DFT results

Formula & Space group & Case & Theory & Remark & Total energy per atom referenced to zero strain [meV/atom] \\
\hline
Nb3CuAu2Zn6 & Cmmm & uniaxially strained by -3.6% along [010], zero transverse strain & vdW-DF2 & doubtful & 9.331 \\